crystal, symmetry, method, result
magnesium vanadium platinum antimonide Mg2VPt3Sb3, Cc, r2SCAN, 5p-projected electron count per Sb site in the occupied bands 3.9; centroid of the occupied Sb 5p PDOS (E_VBM = 0) -3.89 eV
(ClO2)BF4, Cc, r2SCAN+rVV10, 2p-projected electron count per F site in the occupied bands 5.5; centroid of the occupied F 2p PDOS (E_VBM = 0) -1.82 eV
ordered SrSn0.5Si0.5, Amm2, r2SCAN, 5s-projected electron count per Sn site in the occupied bands 1.6; mean energy of the filled tin 5s states measured from the Fermi level -7.63 eV; 5p-projected electron count per Sn site in the occupied bands 3.6; mean energy of the filled tin 5p states measured from the Fermi level -2.38 eV; 3p-projected electron count per Si site in the occupied bands 3.6; mean energy of the filled silicon 3p states measured from the Fermi level -2.26 eV
Sc2Pd4GeSi, Amm2, r2SCAN, 4p-projected electron count per Ge site in the occupied bands 3.0; mean energy of the filled germanium 4p states measured from the Fermi level -3.87 eV; 3p-projected electron count per Si site in the occupied bands 2.9; mean energy of the filled silicon 3p states measured from the Fermi level -4.02 eV
ordered K1.5Li0.5ZrTe3, C2/m, r2SCAN+rVV10, 3p-projected electron count per K site in the occupied bands 6.0; centroid of the occupied K 3p PDOS (E_VBM = 0) -14.15 eV; 4d-projected electron count per Zr site in the occupied bands 2.7; 5s-projected electron count per Te site in the occupied bands 1.8; centroid of the occupied Te 5s PDOS (E_VBM = 0) -10.46 eV; 5p-projected electron count per Te site in the occupied bands 4.8
copper magnesium gold oxide CuMgAuO4, Imma, r2SCAN+U, 3d-projected electron count per Cu site in the occupied bands 9.0; centroid of the occupied Cu 3d PDOS (E_VBM = 0) -4.82 eV; 5d-projected electron count per Au site in the occupied bands 8.7; centroid of the occupied Au 5d PDOS (E_VBM = 0) -4.11 eV; 2p-projected electron count per O site in the occupied bands 5.1; centroid of the occupied O 2p PDOS (E_VBM = 0) -3.39 eV
plutonium tin oxide Pu4Sn3O4, I4/mmm, r2SCAN, 5p-projected electron count per Sn site in the occupied bands 2.6; mean energy of the filled tin 5p states measured from the Fermi level -2.07 eV; 2p-projected electron count per O site in the occupied bands 4.6; mean energy of the filled oxygen 2p states measured from the Fermi level -5.26 eV
LaIrSi, P21/c, r2SCAN, 3p-projected electron count per Si site in the occupied bands 2.8; mean energy of the filled silicon 3p states measured from the Fermi level -3.22 eV